Within r2SCAN+rVV10, Zn$_{17}$MgY [R3m, No. 160] is found to have a formation energy from the elements of -0.15 eV atom⁻¹.
Mo24ZnSi7 [Im-3] was studied in DFT (r2SCAN), where its formation energy from the elements equals -0.29 eV atom⁻¹.
Within learned potential, on a structure that it relaxed and DFT didn't, AsNdRh2 (010) [#63] is found to have a MLIP adsorption energy of CO at the MLIP-relaxed geometry, without DFT relaxation of -1.83 eV.
Tl24Zn7SnCl40 [I-4m2] was studied in HSEsol, where its calculated band-gap energy (incl. SOC) equals 3.04 eV, its density equals 5.74 g/cm³ and its E$_{compound}$ − E$_{competing}$ phases equals 15 meV/atom.
A (0001)-oriented surface of AlGeSe [R$\bar{3}$m, No. 166] was studied in band alignment in G0W0 (on r2SCAN's bands), where its E$_{vac}$ − E$_{VBM}$ (G0W0, lowest-energy surface) equals 5.18 eV.
Sn at the Sb position (Sn$_{\mathrm{Sb}}$) in ScSb$_3$Te$_6$ [R$\bar{3}$m, No. 166] was studied in the study of a defect in HSE06 (with r2SCAN+rVV10's lattice and size correction), where its HSE06 defect acceptor level above the VBM equals 0.25 eV and its HSE06 depth of the defect's deepest level from the nearer band edge equals 0.25 eV.
Within DFT (r2SCAN), Th$_3$LaS$_4$ [C2/m, No. 12] is found to have a bulk modulus K of 112 GPa.
Within DFT (r2SCAN), the (10-10) surface of Sc2MgN [P63/mmc] is found to have a work function φ of 3.39 eV.
Within r2SCAN+U+rVV10, perovskite erbium chromite is found to have a density of 8.34 g/cm³ and an E$_{compound}$ − E$_{competing}$ phases of -67 meV/atom.
GaZn$_3$Sr [I$\bar{4}$m2, No. 119] was studied in DFT (r2SCAN), where its formation energy from the elements equals -0.32 eV atom⁻¹.
The (001) surface of SrSm2S2F4 [I4/mmm] was studied in band alignment in G0W0 (on r2SCAN's bands) (remark: about 1.6 eV less on a face of like energy; 4f levels left out), where its G₀W₀ ionisation potential (IP) equals 7.79 eV, its G0W0 electron affinity equals 4.32 eV and its G0W0 driving force for oxygen evolution at pH 7 equals 2.54 eV.
orthorhombic calcium stannate was studied in DFT (r2SCAN), where its density equals 5.55 g/cm³, its E$_{compound}$ − E$_{competing}$ phases equals -24 meV/atom and its E$_{coh}$ per atom equals 5.27 eV atom⁻¹. Measurements on it find a density of 5.572 g/cm³ (perovskite type, X-ray cell volume).
Within DFT (r2SCAN), SrY2O4 [Pnma] is found to have a formation energy from the elements of -3.63 eV atom⁻¹.
Within DFT (r2SCAN), AuHf$_3$N [Pm$\bar{3}$m, No. 221] is found to have a formation energy from the elements of -1.02 eV atom⁻¹.
Within r2SCAN+U, a neutral O vacancy defect (Vac$_{\mathrm{O}}$) in Ni$_2$K$_3$O$_4$ [Cmcm, No. 63] (O-rich) is found to have an energy of formation of 3.30 eV.
barium pyroarsenate (Ba$_2$As$_2$O$_7$) [P$\bar{1}$, No. 2] was studied in DFT (r2SCAN), where its density equals 4.87 g/cm³, its E$_{compound}$ − E$_{competing}$ phases equals -5 meV/atom and its E$_{coh}$ per atom equals 4.98 eV atom⁻¹.
A (101)-oriented surface of PbAu$_5$K$_3$ [Imma, No. 74] was studied in DFT (r2SCAN), where its work function φ equals 2.65 eV.
Within DFT (r2SCAN), Ga$_3$Co$_8$Fe$_4$Ge [R$\bar{3}$m, No. 166] is found to have a minimum site-exchange energy of two unlike atoms of -0.08 eV.
perovskite CaZrS3 [Pnma] was studied in DFT (r2SCAN), where its formation energy from the elements equals -2.04 eV atom⁻¹.
GaCo$_5$Tc$_6$ [Pmma, No. 51] was studied in DFT (r2SCAN), where its density equals 10.45 g/cm³, its E$_{compound}$ − E$_{competing}$ phases equals 95 meV/atom, its E$_{coh}$ per atom equals 5.30 eV atom⁻¹ and its Fermi-level density of states equals 0.75 per eV per atom.
Within DFT (r2SCAN), a (100)-oriented surface of Cu$_3$Te$_2$ [P4mm, No. 99] is found to have a work function φ of 5.03 eV.
Within DFT (r2SCAN), a (110)-oriented surface of Cu$_2$C$_3$Se$_3$ [P$\bar{1}$, No. 2] is found to have a surface energy per unit area of 0.17 J/m2.
Ga$_3$Rh$_2$Sr [Cmcm, No. 63] was studied in DFT (r2SCAN), where its density equals 7.46 g/cm³, its E$_{compound}$ − E$_{competing}$ phases equals -23 meV/atom, its E$_{coh}$ per atom equals 4.27 eV atom⁻¹ and its Fermi-level density of states equals 0.36 per eV per atom.
A (110)-oriented surface of GaMnNi$_2$ [Fm$\bar{3}$m, No. 225] was studied in DFT (r2SCAN), where its work function φ equals 4.67 eV.
ordered Mg$_{0.25}$Zn$_{0.75}$Te [P$\bar{4}$3m, No. 215] was studied in r2SCAN+rVV10, where its bulk modulus K equals 48 GPa.
Within r2SCAN+U, Na$_{12}$Co$_4$C$_4$O$_{28}$P$_3$S [Cm, No. 8] is found to have a calculated band gap of 0.33 eV.
Al$_2$Ca$_3$P$_4$ [C2/c, No. 15] was studied in r2SCAN+rVV10, where its cell volume per atom equals 22.0 Å³/atom.
Be$_2$Lu$_2$SiO$_7$ [P$\bar{4}$2$_1$m, No. 113] was studied in r2SCAN+rVV10, where its formation energy from the elements equals -3.46 eV atom⁻¹.
Within hybrid DFT (HSE06), Na2CN2 [C2/m] is found to have a calculated band gap of 4.52 eV.
Within HSE06 with spin-orbit coupling where it matters, at 300 K, AgDySe$_2$ [I4$_1$md, No. 109] (remark: without spin-orbit coupling) is found to have a hole density-of-states effective mass (HSE06) of 1.54 mₑ.
scandium oxyorthosilicate (Sc$_2$SiO$_5$) [C2/c, No. 15] was studied in a fit to the RPA's screening (on r2SCAN's bands), where its screening parameter μ equals 1.39 Å⁻¹.
tin selenohypodiphosphate (Sn$_2$P$_2$Se$_6$) [P2$_1$/c, No. 14] was studied in r2SCAN+rVV10, where its net magnetization equals 0.00 μB/atom.